Simulation summary

hybrid DFT (HSE06) run on Y2MnPt3Si4 (space group P-4m2) finished: lowest optical-branch frequency at the BZ center (negative for an imaginary mode) = 74.83 cm⁻¹
DFT (PBEsol) run on magnesium ferrite (MgFe2O4) (space group No. 227) (remark: not the ground state) finished: highest spin moment of any atom = 3.621 Bohr magnetons, C11 = -445.4 GPa, C12 = 438.4 GPa, C44 = 82.09 GPa; vs experimental value: ordered moment 3.89 μB (spinel, for Fe, Fe3+ on tetrahedral A site, 14 mol% Mg on A sites, neutron diffraction)
MACE-MPA-0 (machine-learned potential) run on Au7Fe (space group No. 225) finished: lowest optical-branch frequency at the BZ center (negative for an imaginary mode) = 28.40 cm⁻¹
DFT-LDA run on V2PtS6 (space group No. 12) finished: N(E) within ~0.2 eV of EF = 0.209 states/eV per atom
DFT (r2SCAN) run on Nb4Ta3C2N5 (space group No. 160), external pressure of 4 GPa finished: change in cell volume = -1.241 %
DFT (PBEsol) run on YSi2 (space group P6/mmm), +2.25% shear strain between [1-100] and [11-20] finished: N(E) within ~0.2 eV of EF = 0.579 states/eV per atom, average Fermi velocity = 6.842 10⁵ m/s
DFT (PBEsol) run on Cr3HfC2N2 (space group No. 12) finished: average volume per atom = 9.1 Å^3/atom
G0W0+BSE run on double perovskite Cs2AgAsCl6 (space group Fm-3m), on the lattice of Cs2AgSbCl6 finished: n at 589 nm including e–h interaction = 2.264
DD-r2SCANH run on SnGaSiN3 (space group Cc) finished: calculated band gap = 2.93 eV
hybrid DFT (HSE06) run on MgMn3SSe3 (space group P3m1) finished: highest spin moment of any atom = 4.543 Bohr magnetons
DFT (r2SCAN) run on NiCuRu4Ta2 (space group No. 123) finished: average volume per atom = 13.9 Å^3/atom
DFT (r2SCAN) run on MgSn4PbSe6 (space group No. 10) finished: ΔEf = -0.59 eV per atom
DFT (r2SCAN) run on MnLu6As2 (space group No. 189) finished: total magnetic moment per atom = 0.11 μB per atom
DFT (PBEsol) run on Ti3Cu2NiGa2Al (space group Amm2) finished: N(E) within ~0.2 eV of EF = 0.646 states/eV per atom
DFT (r2SCAN) run on Hg3S2Se (space group No. 115) finished: density = 7.553 g/cm^3, mean nearest-neighbour distance = 2.600 Å, lattice parameter a = 4.263 Å, lattice parameter c = 18.02 Å, avg. NN distance at the Hg site (4 neighbors) = 2.608 Å
DFT (PBEsol) run on Ga2In2NAs3 (space group No. 156) finished: ΔEf = 0.04 eV per atom